Within PET-OMAD-S (machine-learned potential), GeO2 (Ama2) is found to have a shear modulus (VRH average) of 19.12 GPa, an E_VRH of 46.78 GPa, a ν (Hill average) of 0.223, a polycrystalline P-wave velocity of 3.899 km s⁻¹, a transverse elastic wave velocity in the polycrystal of 2.327 km s⁻¹ and a Debye temperature from elastic constants of 301.8 K. Experimentally, GeO2 (amorphous) has a shear modulus of 18 GPa. Experimentally, GeO2 (amorphous, vitreous) has a Young's modulus of 43.3 GPa (298 K) and a Poisson's ratio of 0.197 (298 K). Experimentally, GeO2 (rutile, P42/mnm) has a longitudinal speed of sound of 8.56 km/s (298 K), a transverse speed of sound of 4.9 km/s (298 K) and a Debye temperature of 773.3 K (293 K, from elastic constants, Hill average of single-crystal elastic constants, ultrasonic pulse).
Ca2Sb2O7 (calcium pyroantimonate) (C2/m, No. 12) was studied in MACE-MPA-0+D3(BJ) (machine-learned potential), where its shear modulus (VRH average) equals 23.77 GPa, its E_VRH equals 64.66 GPa, its ν (Hill average) equals 0.360, its polycrystalline P-wave velocity equals 5.202 km s⁻¹, its transverse elastic wave velocity in the polycrystal equals 2.435 km s⁻¹ and its Debye temperature from elastic constants equals 321.2 K.
RbMgAgTe2 (rubidium magnesium silver telluride) (I-4m2, No. 119) was studied in PET-OMat-S (machine-learned potential), where its shear modulus (VRH average) equals 8.11 GPa, its E_VRH equals 21.31 GPa, its elastic tensor component C11 equals 45.77 GPa, its elastic tensor component C12 equals 6.96 GPa, its elastic tensor component C13 equals 10.20 GPa and its elastic tensor component C33 equals 28.13 GPa.
Within PBEsol, CaCdSn3O8 (calcium cadmium tin oxide) (Cm, No. 8) is found to have a shear modulus (VRH average) of 41.14 GPa, an E_VRH of 110.5 GPa, a ν (Hill average) of 0.343, a polycrystalline P-wave velocity of 5.378 km s⁻¹ and a transverse elastic wave velocity in the polycrystal of 2.631 km s⁻¹.
Within r²SCAN, α-cadmium diphosphide is found to have a shear modulus (VRH average) of 30.47 GPa, an E_VRH of 78.70 GPa, a ν (Hill average) of 0.291, a polycrystalline P-wave velocity of 5.003 km s⁻¹ and a transverse elastic wave velocity in the polycrystal of 2.715 km s⁻¹.
Hg1 S1 Se1 Zn1 (Cc, No. 9) was studied in PET-OMAD-S (machine-learned potential), where its shear modulus (VRH average) equals 21.79 GPa, its E_VRH equals 58.44 GPa, its highest Γ-point phonon frequency of the simulation cell equals 305.8 cm^-1, its mixing enthalpy with respect to I-42d HgZnS2 and I-42d HgZnSe2 equals 3.477 meV/atom, its ν (Hill average) equals 0.341 and its polycrystalline P-wave velocity equals 3.686 km s⁻¹.
rock-salt YSb (Fm-3m) was studied in PBEsol (remark: doubtful), where its shear modulus (VRH average) equals 38.29 GPa, its E_VRH equals 96.08 GPa, its elastic tensor component C11 equals 162.5 GPa, its ν (Hill average) equals 0.255, its polycrystalline P-wave velocity equals 4.364 km s⁻¹ and its transverse elastic wave velocity in the polycrystal equals 2.504 km s⁻¹.
Ca2MgNAs (P4/mmm) was studied in PET-OMAD-S (machine-learned potential), where its shear modulus (VRH average) equals 58.87 GPa, its E_VRH equals 139.2 GPa, its elastic tensor component C11 equals 155.2 GPa, its elastic tensor component C12 equals 15.32 GPa, its elastic tensor component C13 equals 39.13 GPa and its elastic tensor component C33 equals 161.7 GPa.
Within PET-OMat-S (machine-learned potential), HfV2WO10 (hafnium vanadium tungsten oxide) (P4, No. 75) is found to have a shear modulus (VRH average) of 48.87 GPa, an E_VRH of 126.2 GPa, an elastic tensor component C11 of 215.0 GPa, an elastic tensor component C12 of 39.72 GPa, an elastic tensor component C13 of 49.08 GPa and an elastic tensor component C33 of 200.8 GPa.
Within SevenNet-0 (machine-learned potential), YCd2BiO6 (R3) is found to have a shear modulus (VRH average) of 46.12 GPa, an E_VRH of 123.1 GPa, an elastic tensor component C11 of 204.1 GPa, an elastic tensor component C12 of 111.9 GPa, an elastic tensor component C13 of 90.53 GPa and an elastic tensor component C33 of 146.1 GPa.
FeLa2TiO6 (iron lanthanum titanium oxide) (P21/c, No. 14) was studied in SevenNet-l3i5 (machine-learned potential), where its shear modulus (VRH average) equals 46.51 GPa, its E_VRH equals 125.1 GPa, its ν (Hill average) equals 0.345, its polycrystalline P-wave velocity equals 5.631 km s⁻¹, its transverse elastic wave velocity in the polycrystal equals 2.740 km s⁻¹ and its Debye temperature from elastic constants equals 391.8 K.
Within PET-OMat-S (machine-learned potential), C1 Hf2 N2 Ti6 Zr1 (Cm, No. 8) is found to have a shear modulus (VRH average) of 70.04 GPa, an E_VRH of 178.7 GPa, a highest Γ-point phonon frequency of the simulation cell of 645.6 cm^-1, a mixing enthalpy with respect to C2/m Zr3Ti6CN2 and C2/m Hf3Ti6CN2 of 0.945 meV/atom, a ν (Hill average) of 0.276 and a polycrystalline P-wave velocity of 5.667 km s⁻¹.
Within r²SCAN, HP3-silicon disulfide is found to have a shear modulus (VRH average) of 22.15 GPa, an E_VRH of 53.48 GPa, an elastic tensor component C11 of 59.82 GPa, an elastic tensor component C12 of -2.33 GPa and an elastic tensor component C13 of 29.67 GPa.
Sc3HfAl2C2 (scandium hafnium aluminum carbide) (P3m1, No. 156) was studied in SevenNet-l3i5 (machine-learned potential), where its shear modulus (VRH average) equals 54.87 GPa, its E_VRH equals 137.2 GPa, its elastic tensor component C11 equals 157.1 GPa, its elastic tensor component C12 equals 47.99 GPa, its elastic tensor component C13 equals 63.95 GPa and its elastic tensor component C33 equals 159.3 GPa.
Within MACE-MPA-0 (machine-learned potential), Al4 As1 Sb3 (R3m, No. 160) is found to have a shear modulus (VRH average) of 25.89 GPa, an E_VRH of 67.29 GPa, an elastic tensor component C11 of 94.15 GPa, an elastic tensor component C12 of 37.39 GPa, an elastic tensor component C13 of 34.27 GPa and an elastic tensor component C33 of 103.2 GPa.
Ca1 N1 Nb1 O2 (P4mm, No. 99) was studied in MACE-MPA-0 (machine-learned potential), where its shear modulus (VRH average) equals 45.82 GPa, its E_VRH equals 119.5 GPa, its elastic tensor component C11 equals 206.0 GPa, its elastic tensor component C12 equals 59.18 GPa, its elastic tensor component C13 equals 83.29 GPa and its elastic tensor component C33 equals 99.86 GPa.
Sc3InY2N6 (scandium indium yttrium nitride) (P3m1, No. 156) was studied in PET-OMAD-S (machine-learned potential), where its shear modulus (VRH average) equals 120.7 GPa, its E_VRH equals 296.9 GPa, its elastic tensor component C11 equals 359.8 GPa, its elastic tensor component C12 equals 103.9 GPa, its elastic tensor component C13 equals 91.56 GPa and its elastic tensor component C33 equals 357.4 GPa.
Within PET-OMat-S (machine-learned potential), Cu2CrScO4 (copper chromium scandium oxide) (C2/m, No. 12) is found to have a shear modulus (VRH average) of 41.46 GPa, an E_VRH of 113.5 GPa, a highest Γ-point phonon frequency of the simulation cell of 720.1 cm^-1, a ν (Hill average) of 0.368, a polycrystalline P-wave velocity of 6.395 km s⁻¹ and a transverse elastic wave velocity in the polycrystal of 2.919 km s⁻¹.
In4AlAs5 (indium aluminum arsenide) (I-4m2, No. 119) was studied in PET-OMAD-S (machine-learned potential), where its shear modulus (VRH average) equals 25.93 GPa, its E_VRH equals 67.21 GPa, its elastic tensor component C11 equals 96.04 GPa, its elastic tensor component C12 equals 24.96 GPa, its elastic tensor component C13 equals 44.08 GPa and its elastic tensor component C33 equals 76.24 GPa.
Within PBEsol, InGa2Sb3 (indium gallium antimonide) (Cmc21, No. 36) is found to have a shear modulus (VRH average) of 25.80 GPa, an E_VRH of 65.58 GPa, a ν (Hill average) of 0.271, an empirically estimated Vickers hardness of 3.896 GPa, a polycrystalline P-wave velocity of 3.820 km s⁻¹ and a transverse elastic wave velocity in the polycrystal of 2.141 km s⁻¹.
LaNbAl4 (F-43m) was studied in MACE-MPA-0 (machine-learned potential), where its shear modulus (VRH average) equals 57.74 GPa, its E_VRH equals 145.8 GPa, its elastic tensor component C11 equals 173.5 GPa, its elastic tensor component C12 equals 66.80 GPa, its elastic tensor component C44 equals 60.86 GPa and its ν (Hill average) equals 0.263.
intermetallic LaRhSn3 (I4mm, No. 107) was studied in PET-OMAD-S (machine-learned potential), where its shear modulus (VRH average) equals 12.43 GPa, its E_VRH equals 35.48 GPa, its elastic tensor component C11 equals 111.5 GPa, its elastic tensor component C12 equals 66.27 GPa, its elastic tensor component C13 equals 62.81 GPa and its elastic tensor component C33 equals 121.6 GPa.
Within SevenNet-l3i5 (machine-learned potential), intermetallic Ti2CuPtGa2 (P-6m2, No. 187) is found to have a shear modulus (VRH average) of 28.84 GPa, an E_VRH of 80.99 GPa, an elastic tensor component C11 of 214.3 GPa, an elastic tensor component C12 of 164.9 GPa, an elastic tensor component C13 of 106.8 GPa and an elastic tensor component C33 of 145.2 GPa.
CdO (cadmium oxide) (Cmc21, No. 36) was studied in r²SCAN, where its shear modulus (VRH average) equals 15.58 GPa, its E_VRH equals 44.46 GPa, its highest Γ-point phonon frequency of the simulation cell equals 476.2 cm^-1, its ν (Hill average) equals 0.427, its polycrystalline P-wave velocity equals 4.347 km s⁻¹ and its transverse elastic wave velocity in the polycrystal equals 1.551 km s⁻¹.
Within PET-OMat-S (machine-learned potential), intermetallic LaCu2Ga2 (I4/mmm, No. 139) is found to have a shear modulus (VRH average) of 12.86 GPa, an E_VRH of 36.65 GPa, an elastic tensor component C11 of 140.9 GPa, an elastic tensor component C12 of 44.61 GPa, an elastic tensor component C13 of 65.18 GPa and an elastic tensor component C33 of 101.5 GPa.
intermetallic HfPtPdAg (I-4m2, No. 119) was studied in PET-OMAD-S (machine-learned potential), where its shear modulus (VRH average) equals 75.86 GPa, its E_VRH equals 199.9 GPa, its elastic tensor component C11 equals 237.6 GPa, its elastic tensor component C12 equals 144.4 GPa, its elastic tensor component C13 equals 153.3 GPa and its elastic tensor component C33 equals 275.9 GPa.
Br2 Cl1 Cs1 Pb1 (Cmc21, No. 36) was studied in PET-OMat-S (machine-learned potential), where its shear modulus (VRH average) equals 6.72 GPa, its E_VRH equals 17.56 GPa, its highest Γ-point phonon frequency of the simulation cell equals 151.1 cm^-1, its mixing enthalpy with respect to Cmcm CsPbBr3 and Cmcm CsPbCl3 equals 5.910 meV/atom, its ν (Hill average) equals 0.306 and its polycrystalline P-wave velocity equals 2.300 km s⁻¹.
Within EAM (force field), intermetallic PtAg2Cu3 (P-6m2, No. 187) is found to have a shear modulus (VRH average) of 34.18 GPa, an E_VRH of 92.90 GPa, an elastic tensor component C11 of 186.0 GPa, an elastic tensor component C12 of 114.5 GPa, an elastic tensor component C13 of 65.62 GPa and an elastic tensor component C33 of 146.9 GPa.
Within MACE-MPA-0 (machine-learned potential), ZnRh2Pt (I4/mmm) is found to have a shear modulus (VRH average) of 81.57 GPa, an E_VRH of 217.2 GPa, an elastic tensor component C11 of 275.3 GPa, an elastic tensor component C12 of 177.3 GPa, an elastic tensor component C13 of 182.4 GPa and an elastic tensor component C33 of 302.4 GPa.
intermetallic Be5Hf (P6/mmm, No. 191) was studied in PET-OMAD-S (machine-learned potential), where its shear modulus (VRH average) equals 103.7 GPa, its E_VRH equals 240.5 GPa, its elastic tensor component C11 equals 226.2 GPa, its elastic tensor component C12 equals 85.14 GPa, its elastic tensor component C13 equals 45.34 GPa and its elastic tensor component C33 equals 256.7 GPa.
intermetallic LaY2Al9 (R-3m, No. 166) was studied in SevenNet-l3i5 (machine-learned potential), where its shear modulus (VRH average) equals 20.33 GPa, its E_VRH equals 55.71 GPa, its elastic tensor component C11 equals 96.88 GPa, its elastic tensor component C12 equals 61.33 GPa, its elastic tensor component C13 equals 53.95 GPa and its elastic tensor component C33 equals 111.1 GPa.
Within SevenNet-0 (machine-learned potential), intermetallic RuNiCu (P4mm, No. 99) is found to have a shear modulus (VRH average) of 41.29 GPa, an E_VRH of 115.9 GPa, an elastic tensor component C11 of 263.4 GPa, an elastic tensor component C12 of 193.1 GPa, an elastic tensor component C13 of 163.7 GPa and an elastic tensor component C33 of 245.2 GPa.